Calculated properties

Calculations on Au1 Ca1 Rb1 S2 [Cmme] with PBEsol yield a CBM effective mass of 0.58 m_e.
With sX-LDA, we obtain for Ba2 Ca1 S4 Sr1 [P2/m] (remark: doubtful) a CBM effective mass of 0.42 m_e.
Calculations on SrAgPO4 [Cmcm] with r2SCAN+D4 yield a CBM effective mass of 0.43 m_e.
Calculations on Ag3 Na1 Se4 Zr1 [P-43m] with r2SCAN+rVV10 yield a CBM effective mass of 0.29 m_e.
With r2SCAN+D3(BJ)-ATM, we obtain for Cs2 O1 Rb4 Te2 [C2/m] a CBM effective mass of 0.32 m_e.
With HSE06, we obtain for Ag1 As1 Sr2 [R-3m] a CBM effective mass of 0.24 m_e.
With r2SCAN+rVV10, we obtain for Ca1 Rb2 S4 Th1 [P2/m] a CBM effective mass of 0.74 m_e.
Calculations on Ag1 O1 Sc1 Se1 [P4/nmm] with rMS-RPBEl yield a CBM effective mass of 0.25 m_e.
Calculations on ordered AlAs0.2Sb0.8 [R3m] with AM05 yield a CBM effective mass of 0.12 m_e.
Calculations on Bi1 O1 S2 Sb1 [P4/nmm] with rVV10 yield a CBM effective mass of 0.12 m_e.
Calculations on antimony(III) phosphate [Cmcm] with r2SCAN yield a CBM effective mass of 0.95 m_e.
Calculations on Se3 Sn2 Te1 Zn2 [Cm] with HSE06 (remark: doubtful: it relaxed to a cell whose proportions differ from the given one's by over 8%) yield a CBM effective mass of 0.35 m_e.